amorphous In-Ga-O with In:Ga = 1:1, Ga atom (bonded to 5 O; 3.93 Å from the defect) at interstitial H (charge -1; as a hydroxyl; nearest metals Ga at 2.4 Å, In at 2.6 Å, In at 2.7 Å, Ga at 2.8 Å and Ga at 2.9 Å)
functional: DFT-r2SCAN
remark: not checked against measurements; a learned potential made the glass; the structure isn't a minimum in HSE06; metals trap two of the electrons, and in HSE06 such forms are almost never as stable as charge +1; includes a lasting rearrangement of the glass; without the cell's charged background, about 0.2 eV higher per unit of positive charge; with the core hole its sign may differ
initial-state Ga 1s binding-energy shift (relative to its element's mean in the defect-free film): -0.62 eV
initial-state Ga 1s binding-energy shift (relative to the same atom without the defect): 0.06 eV

OH/H-terminated Si₀.₅Ge₀.₅(100) (OH on Si and H on Ge in each dimer, alternating sides of the row), etch step (*Ge)(*GeH)(*Si)Si(OH) + HF(g) + HF(g) → (*Ge)(*Si)SiF(OH) + *GeH2 + HF(g) (HF breaking the Si-Ge dimer bond, with a second HF as the proton's relay), central Si, starting bonds to O/Si/Ge/Ge = 1.66/2.36/2.40/2.46 Å, dissociation of the 2.46 Å bond, 1.22 nm² per cell
functional: r²SCAN+rVV10
remark: one random arrangement of the alloy
length of the new Si-F bond in the product: 1.61 Å
length of the new Ge-H bond in the product: 1.53 Å

gaseous Hdmap, name: 1-dimethylamino-2-propanol
functional: binary-encounter-Bethe (BEB) theory on Hartree-Fock orbitals with an ωB97M-V threshold
remark: not checked against measurements
electron energy at the peak of the ionization cross section: 80 eV

RuYB₂ [Pnma, No. 62], r²SCAN geometry, b < a < c setting
functional: r²SCAN + SOC
mean Fermi velocity: 1.90 ×10⁵ m/s

AlMe2Cl adsorbed on amorphous Ta2O5 with 4.7 OH per nm², not dissociated, surface concentration 0.79E14 cm-2
functional: rev-vdW-DF2//r²SCAN+rVV10
remark: not checked against measurements; one small patch, and a learned potential made the glass; the surface is metastable, as it has a lower form
adsorption energy (against half a free [AlMe2Cl]2 molecule): -1.22 eV

isolated system of one neutral silver atom and one neutral cesium atom, lowest-energy electronic solution found, classical scattering integral over the repulsive part of the pair potential, energy as E_CM
functional: scalar-relativistic LDA
remark: not checked against measurements
momentum-transfer cross section (at 100 eV): 5.41 Å²
momentum-transfer cross section (at 300 eV): 3.56 Å²
momentum-transfer cross section (at 1000 eV): 2.04 Å²
momentum-transfer cross section (at 3000 eV): 1.10 Å²

bare TiN(100) surface, reaction iPrOH → OiPr* + H* (by O-H scission, with the H going to the surface's N; iPrOH = isopropanol), 1.16 nm² periodic slab model
functional: r²SCAN+rVV10
remark: its electronic state is in doubt
length of the new H-N bond in the product: 1.03 Å

GaCl₃ adsorbed on the clean Ru(0001) surface, not dissociated, surface concentration 0.99E14 cm-2
functional: vdW-DF2
remark: the same calculation in r2SCAN+rVV10 missed its lab check; counts from the monomer, though the vapour can be largely dimers; at best metastable, as a reacted form is lower in r2SCAN+rVV10
adsorption energy (negative if bound): -1.63 eV

4H-silicon carbide, Ga_C, 4H, hex. C site, net charge -1, 1E+20 defects/cc, excl. free-carrier scattering
functional: r²SCAN + T-matrix and Boltzmann transport
remark: this method missed its lab check on dopants that give free carriers; the defect's scattering is probably a little low
mean phonon-defect scattering rate (2 THz): 0.58 ns⁻¹
mean phonon-defect scattering rate (3 THz): 4.7 ns⁻¹
mean phonon-defect scattering rate (4 THz): 41 ns⁻¹
mean phonon-defect scattering rate (6 THz): 190 ns⁻¹
mean phonon-defect scattering rate (8 THz): 110 ns⁻¹
mean phonon-defect scattering rate (12 THz): 110 ns⁻¹

ZrO₂ with the monoclinic P21/c structure, Al acceptors on 12.5% of the cation sublattice, O-site vacancies (3.12%) providing charge compensation, zero pressure, one Zr₂₈Al₄O₆₂ SQS
functional: DFT (LDA)
mean static permittivity (at fixed strain): 18.9
lowest principal static permittivity (at fixed strain): 16.3
middle principal static permittivity (at fixed strain): 19.8
highest principal static permittivity (at fixed strain): 20.5

the gas-phase reaction Ru(PhEt)(chd) → Ru(PhEt) + chd, PhEt: ethylbenzene, chd: 1,3-cyclohexadiene
functional: PBE0-D3(BJ)
shortest Ru-C distance to the leaving ligand in the reactant: 2.118 Å
longest Ru-C distance to the leaving ligand in the reactant: 2.153 Å
total Wiberg-Mayer bond order to the leaving ligand: 1.97
Bader charge on the leaving ligand in the reactant: -0.42 e
electronic dissociation energy to unrelaxed fragments: 547 kJ/mol

wurtzite zinc oxide, Au_Zn
functional: DD-RSH-CAM
remark: a further charge may be stable; this method missed its lab check
highest stable charge: 3 e
lowest stable charge: -1 e